We ran DFT (r2SCAN) on the neutral In vacancy in IrIn₂ [No. 70] (at (0.12, 0.12, 0.54), Wyckoff 16g, in the In-rich regime) and found that its defect formation enthalpy ΔHf is 1.6 eV.

When a neutral In vacancy in Y5Pd2In4 [Pbam] (site 4h at 0.21 0.57 0.5, In-rich) is calculated with DFT (r2SCAN) (remark: ends as Pd on In's site beside a vacancy of Pd), the defect formation enthalpy ΔHf is 2.0 eV.

We ran DFT (r2SCAN) on a neutral Nb vacancy in NbN [Fm-3m] (Nb-rich) and found that its defect formation enthalpy ΔHf is 0.0 eV.

When the neutral Te vacancy in HgCdTe₂ [No. 115] (Te-rich limit) is calculated with r²SCAN+rVV10, the defect formation enthalpy ΔHf is 1.8 eV.